First-principles data

With r2SCAN, we obtain for Au2GaAl3 (space group I-42d) a width of the hyperbolic range of photon energy of 0.00 eV, a chroma C* of 28, a lightness L* of 66, a redness a* of 27, a yellowness b* of -10 and a least plasma energy over polarisations of 7.42 eV.
Calculations on SrAlGe (space group P-6m2) with r2SCAN yield a width of the hyperbolic range of photon energy of 0.10 eV, a chroma C* of 8, a lightness L* of 69, a redness a* of -8, a yellowness b* of -1 and a least plasma energy over polarisations of 3.39 eV.
Calculations on PbPo6Te2 (space group R-3) with r2SCAN yield a width of the hyperbolic range of photon energy of 0.00 eV, a chroma C* of 0.00, a lightness L* of 97, a redness a* of 0.00, a yellowness b* of 0.00 and a least plasma energy over polarisations of 6.38 eV.
Calculations on SnAc₂Te₄Se₃ (space group No. 63) with r2SCAN+rVV10 yield a width of the hyperbolic range of photon energy of 1.47 eV, a chroma C* of 7, a lightness L* of 71, a redness a* of -7, a yellowness b* of 0.00 and a least plasma energy over polarisations of 0.10 eV.
Calculations on AlAg₂Zr₂ (space group No. 139) with r2SCAN yield a width of the hyperbolic range of photon energy of 0.00 eV, a chroma C* of 1, a lightness L* of 82, a redness a* of -1, a yellowness b* of 0.00 and a least plasma energy over polarisations of 3.73 eV.
With r2SCAN+rVV10, we obtain for SnCd₃Rb₂As₄ (space group No. 8) a width of the hyperbolic range of photon energy of 0.00 eV, a chroma C* of 6, a lightness L* of 62, a redness a* of 2, a yellowness b* of -5 and a share of sunlight that a flat surface absorbs of 70 %.
Calculations on C16 NiZr₂ with r2SCAN yield a width of the hyperbolic range of photon energy of 0.00 eV, a chroma C* of 8, a lightness L* of 83, a redness a* of -1, a yellowness b* of 7 and a least plasma energy over polarisations of 2.67 eV.
With r2SCAN+rVV10, we obtain for Li3Pt2Bi2 (space group Pmn21) a width of the hyperbolic range of photon energy of 0.00 eV, a chroma C* of 33, a lightness L* of 75, a redness a* of 13, a yellowness b* of 30 and a least plasma energy over polarisations of 4.31 eV.
With r2SCAN, we obtain for Cu5Al4Si (space group C2/m) a width of the hyperbolic range of photon energy of 0.00 eV, a chroma C* of 2, a lightness L* of 82, a redness a* of -2, a yellowness b* of 0.00 and a least plasma energy over polarisations of 4.67 eV.
With r2SCAN+rVV10, we obtain for Cu₂Pt₄IrRh₂ (space group No. 107) a width of the hyperbolic range of photon energy of 0.00 eV, a chroma C* of 4, a lightness L* of 89, a redness a* of 0.00, a yellowness b* of 4 and a least plasma energy over polarisations of 4.63 eV.
Calculations on L12 Rh₃Ti with r2SCAN yield a width of the hyperbolic range of photon energy of 0.00 eV, a chroma C* of 6, a lightness L* of 84, a redness a* of 4, a yellowness b* of -5 and a least plasma energy over polarisations of 6.19 eV.
With r2SCAN, we obtain for Cd₇Pt₃Li₂ (space group No. 164) a width of the hyperbolic range of photon energy of 0.00 eV, a chroma C* of 23, a lightness L* of 86, a redness a* of 8, a yellowness b* of 22 and a least plasma energy over polarisations of 6.85 eV.
Calculations on Nb₂PdTe₆ (space group No. 12) with r2SCAN+rVV10 yield a width of the hyperbolic range of photon energy of 0.04 eV, a chroma C* of 3, a lightness L* of 71, a redness a* of 3, a yellowness b* of 1 and a least plasma energy over polarisations of 0.70 eV.
With r2SCAN, we obtain for CaPd2Si2 (space group I4/mmm) a width of the hyperbolic range of photon energy of 0.00 eV, a lightness L* of 81, a least plasma energy over polarisations of 5.19 eV, a plasmonic quality −ε1/ε2 at 633 nm of 0.92, a reflectance at 633 nm of 67 % and a share of daylight that a film 10 nm thick passes of 44 %.
Calculations on Ga₅Pd (space group No. 140) with r2SCAN yield a width of the hyperbolic range of photon energy of 0.00 eV, a chroma C* of 1, a lightness L* of 88, a redness a* of -1, a yellowness b* of 0.00 and a least plasma energy over polarisations of 3.86 eV.
Calculations on BaGe₅ (space group No. 74) with r2SCAN yield a width of the hyperbolic range of photon energy of 0.79 eV, a chroma C* of 4, a lightness L* of 80, a redness a* of 1, a yellowness b* of -3 and a least plasma energy over polarisations of 1.83 eV.
With r2SCAN, we obtain for Sn₂In₄CdCa (space group No. 123) a width of the hyperbolic range of photon energy of 0.00 eV, a chroma C* of 0.00, a lightness L* of 93, a redness a* of 0.00, a yellowness b* of 0.00 and a least plasma energy over polarisations of 5.72 eV.
With r2SCAN, we obtain for PtMgBaK₂ (space group No. 129) a width of the hyperbolic range of photon energy of 0.00 eV, a chroma C* of 18, a lightness L* of 73, a redness a* of 8, a yellowness b* of 16 and a least plasma energy over polarisations of 2.17 eV.
With r2SCAN+rVV10, we obtain for Zr₅Te₄ (space group No. 87) a width of the hyperbolic range of photon energy of 0.00 eV, a chroma C* of 7, a lightness L* of 71, a redness a* of 4, a yellowness b* of 6 and a least plasma energy over polarisations of 2.44 eV.
Calculations on Ti₄CCl₄ (space group No. 164) with r2SCAN yield a width of the hyperbolic range of photon energy of 0.17 eV, a chroma C* of 3, a lightness L* of 68, a redness a* of 0.00, a yellowness b* of 3 and a least plasma energy over polarisations of 0.01 eV.
With r2SCAN, we obtain for Ti₃PO₂ (space group No. 164) a width of the hyperbolic range of photon energy of 0.00 eV, a chroma C* of 8, a lightness L* of 85, a redness a* of 0.00, a yellowness b* of 8 and a least plasma energy over polarisations of 2.22 eV.
Calculations on InZr₃C (space group No. 221) with r2SCAN yield a width of the hyperbolic range of photon energy of 0.00 eV, a chroma C* of 11, a lightness L* of 76, a redness a* of -1, a yellowness b* of -11 and a least plasma energy over polarisations of 3.26 eV.
With r2SCAN, we obtain for AgPtY₂ (space group No. 225) a width of the hyperbolic range of photon energy of 0.00 eV, a chroma C* of 20, a lightness L* of 65, a redness a* of 15, a yellowness b* of 12 and a least plasma energy over polarisations of 5.22 eV.
With r2SCAN, we obtain for Ga₂Pt₂Ca (space group No. 139) a width of the hyperbolic range of photon energy of 0.00 eV, a chroma C* of 19, a lightness L* of 85, a redness a* of -1, a yellowness b* of 19 and a least plasma energy over polarisations of 4.79 eV.
With r2SCAN, we obtain for NiMoP₂ (space group No. 194) a width of the hyperbolic range of photon energy of 0.00 eV, a chroma C* of 3, a lightness L* of 75, a redness a* of 2, a yellowness b* of -2 and a least plasma energy over polarisations of 3.34 eV.
Calculations on Sc₄NaSe₅ (space group No. 71) with r2SCAN+rVV10 yield a width of the hyperbolic range of photon energy of 0.00 eV, a chroma C* of 28, a lightness L* of 40, a redness a* of 25, a yellowness b* of -12 and a least plasma energy over polarisations of 2.26 eV.
With r2SCAN+rVV10, we obtain for Ir₂SrSi₂ (space group No. 139) a width of the hyperbolic range of photon energy of 0.00 eV, a chroma C* of 10, a lightness L* of 71, a redness a* of -4, a yellowness b* of 9 and a least plasma energy over polarisations of 3.78 eV.
With r2SCAN, we obtain for AlB2-type lutetium disilicide a width of the hyperbolic range of photon energy of 0.00 eV, a chroma C* of 3, a lightness L* of 87, a redness a* of 0.00, a yellowness b* of 3 and a least plasma energy over polarisations of 5.81 eV.
Calculations on Nb₅Sb₄ (space group No. 87) with r2SCAN yield a width of the hyperbolic range of photon energy of 0.00 eV, a chroma C* of 2, a lightness L* of 75, a redness a* of 0.00, a yellowness b* of 2 and a least plasma energy over polarisations of 2.59 eV.
Calculations on Zn₂Cd₅Mg (space group No. 38) with r2SCAN yield a width of the hyperbolic range of photon energy of 0.00 eV, a chroma C* of 1, a lightness L* of 95, a redness a* of 0.00, a yellowness b* of -1 and a least plasma energy over polarisations of 6.42 eV.
Calculations on ScYSe₂ (space group No. 160) with r2SCAN yield a width of the hyperbolic range of photon energy of 0.00 eV, a chroma C* of 34, a lightness L* of 65, a redness a* of 12, a yellowness b* of 32 and a least plasma energy over polarisations of 1.46 eV.
Calculations on Al₂MgGe₃ (space group No. 10) with r2SCAN yield a width of the hyperbolic range of photon energy of 0.00 eV, a chroma C* of 1, a lightness L* of 92, a redness a* of 0.00, a yellowness b* of 1 and a least plasma energy over polarisations of 8.33 eV.